formula & symmetry & theory & plasma energy [eV] & square root of the mean-square Fermi velocity [×10⁵ m/s] & interconnect figure of merit ρλ [×10⁻¹⁶ Ω m²] & min. plasma freq. [eV] & ω_p,max [eV] & ρ_0λ along the best axis [×10⁻¹⁶ Ω m²] \\
\hline
monoclinic Ba4Pd2Bi5 & P2/m & r2SCAN+rVV10 & 2.79 & 5.04 & 35.6 & 1.85 & 3.46 & 24.7 \\
tetragonal Zr5TiAu2 & P-4m2 & DFT (r2SCAN) & 2.64 & 2.53 & 19.6 & 2.61 & 2.66 & 19.2 \\
Ba8MgAu2 & C2/m & DFT (r2SCAN) & 1.68 & 2.23 & 41.7 & 1.64 & 1.75 & 38.9 \\
Sc4CuC2 & Cmcm & DFT (r2SCAN) & 1.58 & 1.79 & 40.2 & 1.00 & 2.32 & 22.4 \\
trigonal ZrNb3Sn2C2 & P3m1 & DFT (r2SCAN) & 4.80 & 5.22 & 13.3 & 2.77 & 5.54 & 10.3 \\
orthorhombic Mn2RhS4 & Imma & DFT (r2SCAN) & 1.08 & 2.17 & 93.7 & 0.94 & 1.29 & 66.6 \\
TlAc3O3 & C2/m & r2SCAN+rVV10 & 1.89 & 3.64 & 67.6 & 0.51 & 3.18 & 25.7 \\
Sc4CoCu2Zn & R-3m & DFT (r2SCAN) & 3.99 & 4.05 & 13.8 & 3.88 & 4.05 & 13.4 \\
monoclinic SrLaPd & C2/m & DFT (r2SCAN) & 2.27 & 3.06 & 30.9 & 1.77 & 2.69 & 22.7 \\
NiPtP & P21/m & DFT (r2SCAN) & 5.08 & 5.69 & 11.2 & 4.37 & 5.87 & 8.82 \\
orthorhombic Ca3Mg2In3 & Immm & DFT (r2SCAN) & 3.89 & 6.51 & 23.4 & 3.49 & 4.48 & 18.9 \\
Sc4W2Al3C3 & C2/c & DFT (r2SCAN) & 3.01 & 3.68 & 21.8 & 1.50 & 3.59 & 15.3 \\
orthorhombic Sr3Pt4Zn4 & Immm & DFT (r2SCAN) & 3.92 & 5.89 & 20.1 & 3.56 & 4.50 & 15.8 \\
tetragonal MoNi9Ge2 & P4/mmm & DFT (r2SCAN) & 2.52 & 1.86 & 15.9 & 1.71 & 2.84 & 12.8 \\
Sc5CuZn4 & P4/mmm & DFT (r2SCAN) & 4.25 & 4.22 & 12.1 & 3.81 & 4.46 & 11.2 \\
tetragonal Ta2Co2RuIrZn2 & P-4m2 & DFT (r2SCAN) & 3.54 & 4.90 & 20.1 & 3.23 & 3.69 & 18.9 \\